r2SCAN on HSE06 geometries predicts that C on O's site next to Mg on Ga's site in β-Ga2O3 (C2/m) (charge 0, spin 1/2, on the O site with 3 Ga at a mean 1.91 Å and the Ga site with 6 O at a mean 2.00 Å, about C1 symmetry, nucleus: Mg with 5 O at 1.98 to 2.10 Å, part of the defect, 2.74 Å from the atom with the most spin) has a CQ(²⁵Mg) of 13.4 MHz and a net unpaired spin inside the atomic Voronoi polyhedron of 0.029 electrons.
optB86b-vdW on r2SCAN geometries predicts that substitutional beryllium on the molybdenum site (BeMo) in MoC (P-6m2) (rich limits from the elemental reference phases or the onset of spontaneous vacancy formation, neglecting secondary compound phases) (remark: not checked against measurements) has a solution energy of Be under Mo-rich conditions, relative to bulk Be of 4.10 eV and a solution energy of Be under C-rich conditions, relative to bulk Be of 3.65 eV.
PBEsol predicts that Mn substituting for Si at the (211) twin boundary in C11b MoSi2 (one solute atom per 0.85 nm²) (remark: not checked against measurements) has a solute segregation energy to the energetically preferred site from a substitutional site in bulk MoSi2 (negative if bound) of -1.41 eV.
DD-PBE0 on r2SCAN geometries predicts that interstitial Rh in amorphous Ga2O3 (energetically preferred site of each cell, arithmetic mean over cells) (remark: not checked against measurements; a learned potential made the glass) has a (3+/2+) triple donor level above the valence band of 2.19 eV and a (2+/+) double donor level above the valence band of 3.24 eV.
r2SCAN+rVV10 gives a surface O atom (bonded to 2 Hf, and to S of the adsorbate; 0.2 Å above the adsorbate-free surface's top heavy atom) beside reacted SOCl2 (split into ClOS (on Hf and O) and Cl (on Hf)) on bare monoclinic HfO2(-111) (coverage 0.76 per nm²) (remark: other products may be lower) a shortest O-Hf bond distance of 2.24 Å, an O-Hf bond length (max) of 2.43 Å and a d(O–S_ads) of 1.53 Å.
HSE06 ΔSCF on r2SCAN+rVV10 geometries predicts that an I atom (bonded to In of the surface) of reacted SiH2I2 (split into H2ISi (on In and P) and I (on In)) on bare InP(110) (coverage 0.68 per nm²) (remark: not checked against measurements; other products may be lower) has a chemical shift ΔEb of the iodine 3d5/2 binding energy relative to iodine bonded to silicon in SiH2I2 vapour of -2.89 eV.
r2SCAN molecular dynamics predicts that the recoil ejection of O from the surface of aluminum (110) (clean starting surface, added oxygen coverage 13.3 nm⁻²) (10.72 eV O recoil perpendicular to and away from the surface, outermost site, 2 O–Al surface bonds, cell area 0.90 nm², 0 K, one run) has a maximum restoring force F_max on O of 6.63 eV/Å, a vertical rise Δz of O at maximum force of 0.89 Å, an ejection angle from the surface normal as the O clears the surface of 17 degrees, a lateral translational energy of O upon detachment from the surface of 0.06 eV, a slab kinetic energy as the O atom clears the surface of 0.75 eV and a maximum atomic displacement in the slab as the O atom clears the surface of 0.42 Å.
RPBE//rev-vdW-DF2 gives MoI4 adsorbed on Mo(110) precovered with 10.7 CO per nm² (1.12 nm² cell) (remark: the same calculation in rev-vdW-DF2 missed its lab check on clean surfaces; an adsorbed state may be short-lived; it may split as it lands; a ligand has nearly left the adsorbed molecule) an adsorption energy, with more negative values meaning stronger binding of 1.43 eV.